First-principles data

- tetragonal Ir3RhAl4 (I4/mmm, #139), point defect Zn_Al, 1 in 16: DFT-PBEsol density of states within about 0.4 eV of the Fermi level 0.238 states/eV per atom
- monoclinic Zr6TiC7 (C2/m, #12), point defect Sc_Zr (site 1 of 3), 1 in 18: DFT-HSE06 density of states within about 0.4 eV of the Fermi level 0.126 states/eV per atom
- orthorhombic Pd5Cu3 (Cmmm, #65): DFT-HSE06 density of states within about 0.4 eV of the Fermi level 0.504 states/eV per atom
- trigonal HfZr3Sb2P2 (P3m1, #156): TM density of states within about 0.4 eV of the Fermi level 0.285 states/eV per atom
- triclinic CsCuAs (P-1, #2): optB86b-vdW density of states within about 0.4 eV of the Fermi level 0.623 states/eV per atom
- orthorhombic Hf3Zr6N (Cmc21, #36), point defect F_N, 1 in 4: DFT-PBEsol density of states within about 0.4 eV of the Fermi level 0.850 states/eV per atom
- monoclinic SnSi2Ge3 (P21, #4), point defect Sn_Si^{0} (site 2 of 2), 24-atom cell: DFT-HSE06 density of states within about 0.4 eV of the Fermi level 0.034 states/eV per atom
- tetragonal NiIn3 (P42/mnm, #136): DFT-r2SCAN density of states within about 0.4 eV of the Fermi level 0.460 states/eV per atom
- monoclinic Sn4AsTe2S (P2/m, #10): HSEsol density of states within about 0.4 eV of the Fermi level 0.332 states/eV per atom
- B2 RuAl, point defect As_Ru, 1 in 16: DFT-HSE06 density of states within about 0.4 eV of the Fermi level 0.392 states/eV per atom
- tetragonal Nb5Se4 (I4/m, #87), point defect Br_Se, 1 in 12: OFR2 density of states within about 0.4 eV of the Fermi level 0.575 states/eV per atom
- trigonal RuPd2O6 (P-31m, #162): r2SCAN+rVV10 density of states within about 0.4 eV of the Fermi level 0.367 states/eV per atom, spin polarisation near the Fermi level -95.13 %, largest spin moment on one atom 1.283 μB
- tetragonal Sc2Te (I4/mmm, #139), point defect W_Sc (5-fold site), 1 in 20: BEEF-vdW density of states within about 0.4 eV of the Fermi level 0.981 states/eV per atom
- SrAg6As2 (P4/mmm), Zn substituting for Ag (site 1 of 3), 1 in 24: DFT-HSE06 density of states within about 0.4 eV of the Fermi level 0.258 states/eV per atom
- tetragonal Mn2FeB2 (P4/mbm, #127), point defect V_B^{0}, 40-atom cell: DFT-r2SCAN density of states within about 0.4 eV of the Fermi level 0.494 states/eV per atom, spin polarisation near the Fermi level 24.91 %, net spin moment of the cell 52.52 μB, largest spin moment on one atom 2.550 μB
- orthorhombic Ti2Co3NiGe4 (C222, #21): DFT-PBEsol density of states within about 0.4 eV of the Fermi level 0.829 states/eV per atom